First-principles data

Ba2Ca2Ag3AuBi4 (#8) was studied in HSE06 hybrid DFT (remark: doubtful: it includes the strain energy of another functional's geometry), where its mixing enthalpy with respect to P-3m1 BaCaAu2Bi2 and P-3m1 BaCaAg2Bi2 equals -1.158 meV atom⁻¹.